With rev-vdW-DF2//r²SCAN+rVV10, we obtain for the reaction O-H* + AlMe2(OiPr) → O-AlMe(OiPr)* + CH4 (AlMe2(OiPr) = isopropoxodimethylaluminium) on methylated amorphous SiO2 as a model for SiOCH, with 2.8 Si–CH3 nm⁻² and 1.4 OH nm⁻² (1.45 nm² cell) (remark: r2SCAN+rVV10 missed its lab check on barriers; one patch of a glass that a learned potential made; the slab may have a lower form) an activation barrier (from the adsorbed state) of 0.40 eV and a transition-state energy (relative to the separated reactants) of -0.63 eV. Calculations on the etch step (*Si)Si(OH)3 + H2O(g) → *SiH + Si(OH)4(g) (H2O breaking the last Si-Si back bond; once the site has reacted with 2 H2O) on Si(100)-(2×1), with one H on each dimer atom (1.18 nm² cell) with rev-vdW-DF2//r²SCAN+rVV10 (remark: r2SCAN+rVV10 missed its lab check on barriers; a higher saddle may lie on the way) yield an activation barrier (from the adsorbed state) of 1.39 eV, a transition-state energy (relative to the separated reactants) of 0.98 eV and a reverse barrier (from the adsorbed products) of 2.31 eV.